DFT results

* Bh CoPt (No. 187): DFT-PBEsol net moment 1.09 μB per atom [lab value: CoPt (L1_0, P4/mmm): saturation moment per atom = 0.95 μB (sample only partially ordered, neutron diffraction)]
* Mn3Fe3GaGe (No. 99), +1.5% biaxial strain in the (001) plane: DFT (r2SCAN) net moment 2.03 μB per atom